First-principles data

formula & symmetry & functional & result \\
\hline
CuIn$_{2}$GeO$_{6}$ & P1, #1 & r2SCAN+U & electrons per atom (filled shells, Cu 3d) 9.2; band centre from the valence band top (filled shells, Cu 3d) -3.22 eV; electrons per atom (filled shells, In 5s) 0.6; band centre from the valence band top (filled shells, In 5s) -5.01 eV; electrons per atom (filled shells, In 5p) 0.7; band centre from the valence band top (filled shells, In 5p) -3.41 eV \\
Ba$_{6}$AsS$_{4}$ & Cmcm, #63 & r2SCAN+rVV10 & electrons per atom (filled shells, Ba 5p) 6.0; band centre from the Fermi level (filled shells, Ba 5p) -14.25 eV; electrons per atom (filled shells, As 4s) 1.8; band centre from the Fermi level (filled shells, As 4s) -9.75 eV; electrons per atom (filled shells, As 4p) 4.9; band centre from the Fermi level (filled shells, As 4p) -1.79 eV \\